Simulation summary

Crystal & Symmetry & Case & measured & Method & Result \\
\hline
NaLuS2 & R-3m & gap: HSE06, wavelength: 589, thickness: 500 & - & an independent-particle absorption spectrum (r2SCAN, shifted to HSE06's gap) & theoretical height of the onset of absorption above the band gap 1.06 eV; spread of the onset of absorption between polarisations 0.03 eV; absorption coefficient at 589 nm 0.00 per μm; limiting solar efficiency of a film 500 nm thick 0.0 %; refractive index at 589 nm 2.31; birefringence at 589 nm 0.136 \\
LaBiNi2O6 & Pmc21 & - & - & r2SCAN+U & density 8.17 g/cm³; energy above competing phases 46 meV/atom; states at Fermi level 0.06 per eV per atom \\
MoO3 & P4/nmm & start: HSE06 & MoO3 (Pnma): band gap = 2.9 eV & GW (G0W0@HSE06) & theoretical band gap 1.0 eV \\
CaLu2HfO6 & Pmn21 & - & - & r²SCAN & density 9.23 g/cm³; energy above competing phases 108 meV/atom; cohesive energy 7.06 eV/atom \\
Bi2TcO5 & C2/c & - & - & r²SCAN & net magnetic moment 0.0 μB per atom \\
RbCoGe2O6 & C2/c & - & - & r2SCAN+rVV10 & density 5.00 g/cm³; energy above competing phases 142 meV/atom; cohesive energy 4.79 eV/atom \\
SrAl2Si2 & P-3m1 & - & - & r²SCAN & volume 23 Å³ per atom \\
ZrSb & P63/mmc & - & - & r2SCAN+rVV10 & formation energy -0.8 eV per atom \\